Within r2SCAN+rVV10, Te substituting for Se (4-fold site) in Bi2Se3O10 in C2/c (1 in 6) is found to have a substitution energy E_sub of 0.2 eV.
Within optB88-vdW, Sn on the Pb site in Pb2SrTe3 in #12 (1 out of 10) (remark: doubtful: it includes the strain energy of another functional's geometry) is found to have a substitution energy E_sub of 0.3 eV.
I substituting for Te in ScPd5Te in P4/mmm (1 in 4) was studied in hybrid DFT (HSE06), where its substitution energy E_sub equals 1.6 eV.
Within optB86b-vdW, Ir on the Ti site in L12 Pt3Ti (1 out of 8) (remark: doubtful: it includes the strain energy of another functional's geometry) is found to have a substitution energy E_sub of 4.2 eV.